DFT results

When one Ne atom in amorphous LaAlO3 (at one cell's bottleneck, in a ring of 2 Al, 2 La and 4 O atoms, centred 1.82 Å from the nearest atom of the undisturbed glass, closest contact Ne to O 2.22 Å, at the transition state) is calculated with r2SCAN+rVV10 (remark: a learned potential made the glass), the rigid-host harmonic ω_max of the guest is 410 1/cm and the 2nd largest harmonic wavenumber of the guest species with the host immobilized is 230 1/cm. When one Cl2 molecule in a-SiO2 (normal density, bond-switching model) (at one cell's bottleneck, in a ring of 8 Si and 8 O atoms, centred 2.41 Å from the nearest atom of the undisturbed glass, closest contact Cl to O 2.65 Å, at the transition state) is calculated with r2SCAN+rVV10 (remark: the glass is a bond-switching model), the rigid-host harmonic ω_max of the guest is 550 1/cm, the 2nd largest harmonic wavenumber of the guest species with the host immobilized is 250 1/cm, the 3rd highest harmonic normal-mode frequency of the gas species with the glass network fixed is 200 1/cm, the guest harm. vib. freq. (4th highest, glass fixed) is 190 1/cm and the guest harm. vib. freq. (5th highest, glass fixed) is 170 1/cm. We ran r2SCAN+rVV10 on one Kr atom in GeSe2 in the amorphous state (guest stationary in the most stable position of one cell, its centre 3.33 Å from the nearest atom of the empty glass, nearest guest–host pair Kr–Se at 3.52 Å) (remark: a learned potential made the glass) and found that its rigid-host harmonic ω_max of the guest is 70 1/cm, its 2nd largest harmonic wavenumber of the guest species with the host immobilized is 60 1/cm and its 3rd highest harmonic normal-mode frequency of the gas species with the glass network fixed is 50 1/cm. We ran r2SCAN+rVV10 on one triplet O2 molecule in GeS2 in the amorphous state (guest stationary in the most stable position of one cell, its centre 3.1 Å from the nearest atom of the empty glass, nearest guest–host pair O–S at 3.09 Å) (remark: a learned potential made the glass; the search can miss sites where the gas takes an electron or reacts) and found that its rigid-host harmonic ω_max of the guest is 1600 1/cm, its 2nd largest harmonic wavenumber of the guest species with the host immobilized is 120 1/cm, its 3rd highest harmonic normal-mode frequency of the gas species with the glass network fixed is 110 1/cm, its guest harm. vib. freq. (4th highest, glass fixed) is 80 1/cm, its guest harm. vib. freq. (5th highest, glass fixed) is 70 1/cm and its guest harm. vib. freq. (6th highest, glass fixed) is 30 1/cm. We ran r2SCAN+rVV10 on one CH4 molecule in amorphous As2Se3 (at one cell's bottleneck, centred 2.43 Å from the nearest atom of the undisturbed glass, closest contact H to Se 2.44 Å, at the transition state) (remark: a learned potential made the glass; a lower path may be missing) and found that its guest harm. vib. freq. (7th highest, glass fixed) is 1310 1/cm, its guest harm. vib. freq. (8th highest, glass fixed) is 1290 1/cm, its guest harm. vib. freq. (9th highest, glass fixed) is 1280 1/cm, its guest harm. vib. freq. (10th highest, glass fixed) is 400 1/cm, its guest harm. vib. freq. (11th highest, glass fixed) is 290 1/cm and its guest harm. vib. freq. (12th highest, glass fixed) is 250 1/cm. When one Ar atom in GeO2 in the amorphous state (guest stationary in the most stable position of one cell, its centre 2.87 Å from the nearest atom of the empty glass, nearest guest–host pair Ar–O at 2.99 Å) is calculated with r2SCAN+rVV10 (remark: a learned potential made the glass), the rigid-host harmonic ω_max of the guest is 100 1/cm, the 2nd largest harmonic wavenumber of the guest species with the host immobilized is 70 1/cm and the 3rd highest harmonic normal-mode frequency of the gas species with the glass network fixed is 50 1/cm. When one Xe atom in TiSi2O6 in the amorphous state (at one cell's bottleneck, in a ring of 4 Ti, 4 Si and 8 O atoms, centred 1.75 Å from the nearest atom of the undisturbed glass, closest contact Xe to O 2.91 Å, at the transition state) is calculated with r2SCAN+rVV10 (remark: a learned potential made the glass; bonds of the glass change), the rigid-host harmonic ω_max of the guest is 150 1/cm and the 2nd largest harmonic wavenumber of the guest species with the host immobilized is 90 1/cm.